{"compound": "amorphous-phase InGaZnO4", "system": "O atom (bonded to 1 In, 1 Ga and 1 Zn; 2.69 Å from the defect) at interstitial H (charge +1; as a hydroxyl; nearest metals Ga at 2.6 Å, In at 2.6 Å, Zn at 2.6 Å, Zn at 2.9 Å and Ga at 3.2 Å)", "method": "HSE06 on r²SCAN geometries", "remark": "such values missed their lab check; a learned potential made the glass; includes a lasting rearrangement of the glass; the sign means little, as η is near 1", "oxygen-17 quadrupolar coupling C_Q [MHz]": 4.78}
{"compound": "gas-phase ion-pair formation e⁻ + MeSH → CH2SH⁺ + H⁻ + e⁻", "system": "parent molecule: methanethiol", "method": "PBE0-D3(BJ)//ωB97X-D3(BJ)", "remark": "not checked against measurements", "thermodynamic energy threshold E_thr at 0 K [eV]": 10.96}
{"compound": "Si", "space_group": "P63/mmc", "system": "Si-site Sn substitution at the I3 (T2) fault lying in the (0001) plane, defect charge 0, its bulk site taken as zero", "method": "r²SCAN (VASP)", "remark": "not checked against measurements", "site energy at 1.2 Å from the fault center (hexagonal stacking) [eV]": 0.011, "site energy at 2.0 Å from the fault center (cubic stacking) [eV]": 0.051, "site energy at 4.3 Å from the fault center (cubic stacking) [eV]": 0.052, "site energy at 5.1 Å from the fault center (hexagonal stacking) [eV]": 0.016, "site energy at 13.8 Å from the fault center (hexagonal stacking) [eV]": 0.000}
{"compound": "Ru(0001) (clean surface)", "system": "reaction EtOH → OEt* + H* (by O-H scission; EtOH = ethanol), lateral cell area 1.01 nm², under 10 Pa of gas", "method": "transition-state theory on r²SCAN+rVV10", "remark": "this method missed its lab check on sticking probabilities; assumes that the H is carried off; with estimated vibrations", "log10 of the site-normalized net reaction rate in s⁻¹ at 150 °C, with competing channels neglected": 4.5, "log10 of the site-normalized net reaction rate in s⁻¹ at 250 °C, with competing channels neglected": 4.2, "log10 of the site-normalized net reaction rate in s⁻¹ at 350 °C, with competing channels neglected": 3.8, "log10 of the site-normalized net reaction rate in s⁻¹ at 450 °C, with competing channels neglected": 3.5}
{"compound": "hydrogen-passivated (2×1) reconstruction of the silicon (001) surface, outside the reaction site", "system": "reaction Ge2H6(g) → GeH3* + GeH3* (dissociative adsorption; GeH3 goes to the Si atom and GeH3 to the As atom) at the two atoms of one dimer (bare Si and bare As), 2.36 nm² supercell", "method": "r²SCAN+rVV10", "new Ge-Si bond length in the product [Å]": 2.37, "new Ge-As bond length in the product [Å]": 2.42}
{"compound": "Zr5Sb4", "space_group": "P63/mcm", "system": "geometry optimized at the r²SCAN level", "method": "r²SCAN with spin–orbit coupling + Boltzmann transport with a constant relaxation time", "remark": "the same calculation in r2SCAN missed its lab check on Hall coefficients for a constant mean free path; the mean Hall coefficient's sign depends on the scattering that is assumed; so anisotropic that a polycrystal's value can lie far from the mean", "ordinary low-field Hall coefficient R_H for B ∥ a at 295 K (negative for electrons) [×10⁻¹⁰ m³/C]": -10.0, "ordinary part of the weak-field Hall coefficient at 295 K for H//c (R_H < 0 if electron-like) [×10⁻¹⁰ m³/C]": 7.46, "low-field ordinary Hall constant at 295 K, averaged over field directions (positive if hole-like) [×10⁻¹⁰ m³/C]": -4.18}
{"compound": "amorphous InGaZnO_x (In/Ga/Zn molar ratio 1/2/1)", "system": "In atom (bonded to 5 O; 3.99 Å from the defect) at interstitial H (charge -1; as a hydroxyl; nearest metals Zn at 2.5 Å, Zn at 2.5 Å, Zn at 2.5 Å, Ga at 3.2 Å and Ga at 3.2 Å)", "method": "HSE06 on r²SCAN geometries", "remark": "such values missed their lab check, which had only other elements; a learned potential made the glass; metals trap two of the electrons, and in HSE06 such forms are almost never as stable as charge +1; includes a lasting rearrangement of the glass", "¹¹⁵In NMR quadrupolar coupling parameter C_Q [MHz]": -141}
{"compound": "dissociation of adsorbed SiClCH3 into adsorbed CH3 and SiCl on the Si-terminated Mo3Si(110) surface", "method": "RPBE//rev-vdW-DF2", "remark": "not checked against measurements", "energy of reaction with all species adsorbed separately [eV]": 0.11}
{"compound": "gas-phase reaction [SrCl2]2 → 2 SrCl2", "method": "a collision-limit estimate on PBE0-D3(BJ)", "remark": "not checked against measurements", "maximum possible log10 k∞ at 200 °C, k∞ in s⁻¹": -7.0, "maximum possible log10 k∞ at 300 °C, k∞ in s⁻¹": -2.5, "maximum possible log10 k∞ at 400 °C, k∞ in s⁻¹": 0.6}
{"compound": "amorphous gallium zinc oxide (1:2 Ga:Zn) with one O replaced by Cl", "system": "E_F = E_C, relative to ½Cl2 and ½O2, O site with Zn neighbors at 1.90, 1.92, 1.95 and 2.04 Å in the pristine host", "method": "HSE06 (relaxed in HSE06)", "remark": "a learned potential made the glass; not checked against measurements; one site in one model", "formation energy in charge state -1 [eV]": 2.61}
{"compound": "fluorine transfer from adsorbed SiHF to the Si-terminated (10-11) surface of hexagonal MoSi2 to form adsorbed SiH", "method": "harmonic transition-state theory on rev-vdW-DF2", "remark": "this method missed its lab check on barriers", "log10 of the forward rate constant in s⁻¹ at 200 °C": 8.7, "log10 of the forward rate constant in s⁻¹ at 300 °C": 9.4, "log10 of the forward rate constant in s⁻¹ at 400 °C": 9.8, "log10(k_rev/s⁻¹) at 300 °C, per site at unit coverages": 7.9}
{"compound": "elementary step Si2H6_ad → 2 SiH3_ad on Rh(111) with a Cl precoverage of 4.0 × 10¹⁴ atoms/cm²", "system": "supercell area of 1.01 nm²", "method": "optB88-vdW//rev-vdW-DF2", "remark": "the same calculation in rev-vdW-DF2 missed its lab check on clean surfaces' barriers; the path may rise further; any barrier to entering the layer is left out; only an estimate, as no saddle converged; further bonds break past the saddle", "transition-state level on the energy profile, with the gas-phase reactant as zero [eV]": -0.69}
{"compound": "hydroxylated (010)-oriented β-Ga2O3 surface with 5.8 × 10¹⁴ terminal and 5.8 × 10¹⁴ bridging OH per cm²", "system": "band of the bend of OH bonded to two Ga (the highest in wavenumber of 6 such; 2 modes per cell), 1.4 nm² surface cell", "method": "PBEsol", "remark": "such values missed their lab check in r2SCAN+rVV10", "intensity-weighted band centre (harmonic) [cm⁻¹]": 1298}
{"compound": "Zn grown pseudomorphically on Ir(110)", "method": "r²SCAN+rVV10", "remark": "this method missed its lab check on wetting", "incremental formation energy per atom of layer 1 vs. unstrained bulk metal (negative values indicate wetting) [eV]": -1.57, "energy change per atom on transferring metal from its unstrained bulk to monolayer 2 [eV]": 0.08, "energy change per atom on transferring metal from its unstrained bulk to monolayer 3 [eV]": -0.16, "change in surface free energy from the first ML at 0 K, with the metal chemical potential set to the bulk metal [J/m2]": -2.41, "per-atom atomization energy of the first adsorbed monolayer, to free atoms and the bare substrate [eV]": 3.25, "energy per atom for the first ML to go subsurface, under the outermost substrate layer [eV]": 1.19}
{"compound": "gas-phase reaction InMe2(NEt2) → InHMe2 + EtN=CHMe", "method": "transition-state theory on ωB97M-V//PBE0-D3(BJ)", "remark": "not checked against measurements", "common logarithm of the unimolecular rate coefficient in the high-pressure limit (s⁻¹), 200 °C": -1.0, "common logarithm of the unimolecular rate coefficient in the high-pressure limit (s⁻¹), 300 °C": 1.6, "common logarithm of the unimolecular rate coefficient in the high-pressure limit (s⁻¹), 400 °C": 3.4}
{"compound": "amorphous HfO2 surface with an OH density of 6.7 nm⁻²", "system": "reaction O-H* + Hf(MeCp)2Me2 → O-Hf(MeCp)2Me* + CH4 (Hf(MeCp)2Me2 = dimethylbis(methylcyclopentadienyl)hafnium) at a full inhibitor layer of aniline (bound by aniline + OH* → C6H6N* + H2O; 4.2 per nm²), surface cell area 1.19 nm²", "method": "HSE06-D3(BJ)//r²SCAN+rVV10", "remark": "not checked against measurements; crowded by its periodic images; from a constrained structure, not a true saddle; one patch of a glass that a learned potential made", "E_a from the adsorbed state [eV]": 5.22}
{"compound": "amorphous Al2O3 with 7.2 OH per nm²", "system": "reaction O-[C2H5]* + MoO2Cl2 → O-MoO2Cl* + [C2H5]Cl at a full inhibitor layer of iodoethane (bound by EtI + H* → C2H5* + HI; 4.5 per nm²), 1.11 nm² cell", "method": "optB88-vdW//r²SCAN+rVV10", "remark": "not checked against measurements; one patch of a glass that a learned potential made; the slab has a lower form", "E(adsorbed products) − E(separated reactants) [eV]": -1.08, "overall energy change of reaction from isolated reactants to isolated products [eV]": -1.04}
{"compound": "monoclinic ZrO2, space group P21/c, doped with lanthanum (6.25% of cation sites) and containing 1.56% compensating oxygen vacancies", "system": "zero stress, one Zr30La2O63 special quasirandom structure (SQS)", "method": "r²SCAN+rVV10", "remark": "not checked against measurements", "average high-frequency dielectric constant ε_∞": 4.87}
{"compound": "thermal ALD of IrAl on Al/Ir-terminated IrAl(110) from IrCp(CO)2, then AlH(CH3)2", "system": "doses: 10 Pa for 2 s then 100 Pa for 10 s, with 5 s purges", "method": "a mean-field microkinetic model on r²SCAN+rVV10//rev-vdW-DF2 (worse than guessing on published processes)", "remark": "this model missed its lab check; the model has no sink for the precursor's carbon, so any that stays limits growth; no growth of IrAl, with solid C favoured; that may be false, as this functional puts deposition too far uphill", "net number of Al atoms deposited per unit area per cycle at 100 °C [atoms/nm²]": 0.00, "net number of Ir atoms deposited per unit area per cycle at 100 °C [atoms/nm²]": 0.00}
{"compound": "α-cristobalite SiO2(101) with 4.9 single silanols per nm²", "system": "reaction O-SiH(NMe2)2* → O-SiH(NMeCH2)* + HNMe2 (hydrogen transfer between ligands; following O-H* + SiH(NMe2)3 → O-SiH(NMe2)2* + HNMe2; the grafted Si is bonded to one O of the surface), 1.63 nm² cell", "method": "ωB97M-V//r²SCAN+rVV10", "remark": "not checked against measurements; other bonds change too", "reaction energy to the separated products [eV]": 2.66, "ΔE_rxn (adsorbed products, before desorption) [eV]": 1.45, "energy of desorption of the gaseous product [eV]": 1.20}
{"compound": "Ir(111), with a quarter layer of O in fcc hollows (2×2)", "system": "F atom (bonded to Ir of the surface; one of 3 alike) of reacted ClF3 (split into Cl (on Ir) and 3 × F (on Ir)), coverage 0.98 per nm²", "method": "r²SCAN+rVV10", "remark": "other products may be lower", "adsorbate–substrate bond distance d(F–Ir) [Å]": 1.94, "vertical distance above the highest heavy atom of the adsorbate-free surface [Å]": 0.7}
{"compound": "wurtzite Al0.75Sc0.25N(0001) sandwiched between short-circuited Co(0001) electrodes", "system": "thickness: 8 cation planes, alloy ordering: zigzag chains of the minority cation, electrodes: hcp Co strained to the film, model: abrupt, single-domain", "method": "RPBE on r²SCAN+rVV10 geometries", "remark": "the same calculation in HSE06 missed its lab check; an electrode reconstructed", "n-type Schottky barrier with polarisation pointing away from the interface [eV]": 1.77, "n-type Schottky barrier with polarisation pointing towards the interface [eV]": 2.06, "Φ_p (P pointing away from the interface) [eV]": 1.98, "p-type Schottky barrier with polarisation pointing towards the interface [eV]": 1.70}
{"compound": "bare W(110)", "system": "bis(cyclopentadienyl)dimethylhafnium adsorbed on a full inhibitor layer of bis(dimethylamino)dimethylsilane (bound by SiMe2(NMe2)2 → SiC4H12N* + C2H6N*; 1.3 per nm²), 1.48 nm² cell, gas at 10 Pa", "method": "transition-state theory on r²SCAN+rVV10", "remark": "not checked against measurements; with estimated vibrations", "log₁₀ of the equilibrium fractional surface coverage of the undissociated molecule at 250 °C, reactions excluded": -7.5}
{"compound": "oxygen-deficient Y-doped rutile TiO2 (2 Ti-site Y and 1 O vacancy in 8 f.u.)", "system": "Imm2 configuration, lowest in energy of those found, (001) film with biaxial strain η = -2%", "method": "r²SCAN+rVV10", "remark": "not checked against measurements", "calculated E_gap [eV]": 2.99}